DFT results

We ran HSE06 on the (V_O–Sr_Zr) defect complex in monoclinic zirconium dioxide (charge +1, spin 1/2, on the O site with 3 Zr at a mean 2.09 Å, about C1 symmetry, nucleus: Zr with 7 O at 2.04 to 2.19 Å, 2.17 Å from the atom with the most spin) (remark: this charge is never the stable one; the isotropic part lacks core polarization) and found that its axial hyperfine parameter b of ⁹¹Zr (defined by A∥ = a + 2b) is -0.76 MHz.